Computed values

Crystal; Space group; Case; Functional; Result
Au5Ag4Zn4; P-1; neutral Ag-on-Au antisite (next to 3 Ag, 4 Au and 5 Zn), 26-atom cell, from the pure elements; MACE-MPA-0 (machine-learned potential); formation energy 0.20 eV
PtNi2Cu3; Cm; (010) surface, 6.5 Å film; HSE06 hybrid DFT; "DOS within ~0.2 eV of EF 0.244 states/eV per atom; spin polarisation near the Fermi level 1.47 %; largest local spin magnetic moment μ_spin 1.087 μ_B"